The (011) surface of TaI2Br2 (Immm) was studied in r2SCAN+rVV10, where its surface energy equals 0.1 J/m2.
Within r2SCAN meta-GGA, SnTi$_3$O (Cmcm, no. 63) is found to have a bulk modulus of 146 GPa.
MoTl$_2$F$_5$ (C2/c, no. 15) was studied in r2SCAN+U, where its density equals 6.88 g/cm³ and its energy above competing phases equals -43 meV/atom.
InGeTe3 (R-3) (temperature: 600, bands: hse06, carriers: holes, doping: 19) was studied in strained cells' stresses (r2SCAN+rVV10), where its longitudinal modulus, as AMSET was given it equals 47 GPa.